Cd incorporated on the Zn sublattice (next to 3 Se and 1 Te) in Zn2SeTe [P3m1] (1 of 18 replaced) was studied in PBEsol+D3 (remark: doubtful: it includes the strain energy of another functional's geometry), where its ΔE_sub equals 0.0 eV.
Within PBE+D3(BJ), a 2D slab of HfPtS2Se2 [Pm] (2-layer) (remark: doubtful: the gap is so narrow that the bands may be inverted) is found to have an electron band mass of 0.51 m₀.
a (001)-oriented Co surface [Fm-3m] (thickness t = 15.6 Å) was studied in vdW-DF-cx, where its net magnetization equals 1.6 μ_B/atom.
Within PBEsol, Mg2ZnHgSTe3 [Pmm2] is found to have a longitudinal sound velocity vl (polycrystalline) of 3.515 km/s, a transverse acoustic velocity vT in polycrystalline form of 1.724 km/s and a Debye temperature from elastic wave velocities of 186.9 K.